DFT results

With transition-state theory on optB88-vdW//r2SCAN+rVV10 (no better than guessing on published processes), we obtain for the initial uptake of MoCl5 after the inhibitor 3-hexyne (100 Pa; a layer with a one-molecule gap in each cell wherever it stays) on clean Co(0001) surface versus an a-SiO2 surface with 4.1 OH groups per nm² (P_prec = 10 Pa) (remark: r2SCAN+rVV10 missed its lab check on sticking probabilities; first steps on ideal surfaces, not a film's selectivity; one patch of a glass that a learned potential made; the slab has a lower form; this approach missed its lab check on selectivity; uptake on Co(0001) may be too high; uptake on SiO2 may be too low) a log10 of the uptake rate on Co(0001) over that on SiO2 (250 °C) of 0.0 and a log10 of the uptake rate on Co(0001) over that on SiO2 (400 °C) of -0.5.